## cubic indium monophosphide (No. 216), gold at the indium position, charge +1, spin 3/2, about Td symmetry, nucleus: In with 4 P at 2.56 Å, 7.24 Å from the atom with the most spin, mean of 12 alike
r2SCAN on HSE06 geometries results
remark: the ground state is unsure; the isotropic part lacks core polarization; in a test radical the isotropic part was over 25% off the all-electron value
isotropic hyperfine coupling constant a_iso for ¹¹⁵In: -1.71 MHz
b(¹¹⁵In) (A∥ = a + 2b): 0.56 MHz

## bixbyite In2O3 (Ia-3), C on O's site, charge +3, spin 1/2, about C1 symmetry, nucleus: In with 6 O at 2.13 to 2.20 Å, 6.4 Å from the atom with the most spin
r2SCAN on HSE06 geometries results
remark: this charge is never the stable one; the isotropic part lacks core polarization
isotropic hyperfine coupling constant a_iso for ¹¹⁵In: 78.7 MHz
b(¹¹⁵In) (A∥ = a + 2b): 1.91 MHz